Simulation summary

We ran HSE06 on NaNiCo3O8 (C2/m) and found that its theoretical band gap is 2.6 eV.
When InGaSe3 (P21/m) is calculated with HSE06, the theoretical band gap is 1.9 eV.
When Cs2RbMnO4 (#44) is calculated with HSE06, the theoretical band gap is 3.7 eV.
When Ni3TiSb2(PO4)6 (#146) is calculated with r2SCAN+U, the theoretical band gap is 1.6 eV.
When Ru2ZnSi (#225) is calculated with HSE06, the theoretical band gap is 0.0 eV.
When BaCuTeF (#129) is calculated with r²SCAN, the theoretical band gap is 1.2 eV. Experiment gives BaCuTeF (P4/nmm) a band gap of 2.3 eV (P4/nmm, 298 K, bulk).
We ran r2SCAN+rVV10 on Ti3Se2S4 (#156) and found that its theoretical band gap is 0.0 eV.
When AgMgHg2F8 (P-1) is calculated with HSE06, the theoretical band gap is 2.9 eV.
When RbKNiH6 (#156) is calculated with HSE06, the theoretical band gap is 4.3 eV.
When Sr2CoPdO6 (P-1) is calculated with HSE06, the theoretical band gap is 0.8 eV.
We ran HSE06 on BaGdF5 (#15) and found that its theoretical band gap is 9.3 eV.
We ran HSE06 on NiCrO(PO4) (#15) and found that its theoretical band gap is 4.0 eV.
We ran r²SCAN on La7Co2Zn2 (#65) and found that its theoretical band gap is 0.0 eV.
We ran HSE06 on Co3Ni12Al (P4/mmm) and found that its theoretical band gap is 0.0 eV.
When C11H9BrO4 (#4) is calculated with HSE06, the theoretical band gap is 2.9 eV.
We ran GW (G₀W₀@HSE06) on rock-salt CrN (Fm-3m) and found that its theoretical band gap is 1.5 eV.
When RbPbTaO4 (#11) is calculated with HSE06, the theoretical band gap is 4.7 eV.
When BaAuF4 (#140) is calculated with r²SCAN, the theoretical band gap is 1.4 eV.
When Rb2LiAmBr6 (Fm-3m) is calculated with r2SCAN+rVV10, the theoretical band gap is 0.4 eV.
We ran HSE06 on SrMn(PO4)2 (P-1) and found that its theoretical band gap is 2.1 eV.
We ran HSE06 on C9H23N3Si (#2) and found that its theoretical band gap is 5.3 eV.
We ran HSE06 on RbInThBr6 (P-31c) and found that its theoretical band gap is 4.4 eV.
We ran HSE06 on Z phase (CrNbN) and found that its theoretical band gap is 0.0 eV.
When C5H4AgF3N2O3S (#15) is calculated with HSE06, the theoretical band gap is 3.1 eV.